First-principles data

According to r2SCAN meta-GGA, Hf_Zr[0] (site 1 of 2) in HfZr2MoC4 (space group R3m) (32-atom host supercell) has an average outward breathing displacement of the defect's nearest neighbours of -0.014 Å.

At the HSE12s level, CaAu6Zn6 (space group C2/m) shows a density of electronic states g(E) within roughly 0.4 eV on either side of the Fermi level of 0.249 states/eV per atom.

At the r2SCAN meta-GGA level, the (001) YPdGa surface (space group Pnma) (film thickness 7.5 Å) shows a mean NN distance of 2.660 Å, a distance between the top and bottom atomic planes of the slab of 6.370 Å and a minimum interatomic distance of 2.525 Å.

According to r²SCAN+rVV10, Zn substituting for Au in Y6AuAg5 (space group P2/m) (1 in 4) has a substitution energy E_sub of 1.09 eV.